Calculated properties

GdIn3Ga6Al (R-3c); PBE+U; largest on-site spin moment: 6.950 μB